Computed values

r2SCAN+rVV10 predicts that BaBi4O6Br2 in I4/mmm has a Ba-5d N(EF) per eV per Ba atom of 0.018, a Bi-6s N(EF) per eV per Bi atom of 0.002, a Bi-6p N(EF) per eV per Bi atom of 0.035, an O-2p N(EF) per eV per O atom of 0.18 and a Br-4p N(EF) per eV per Br atom of 0.003. r²SCAN predicts that the Ti-Ir-Pt compound Ti2IrPt in P4/mmm has a Ti-3d N(EF) per eV per Ti atom of 1.09, an Ir-5d N(EF) per eV per Ir atom of 0.21 and a Pt-5d N(EF) per eV per Pt atom of 0.25.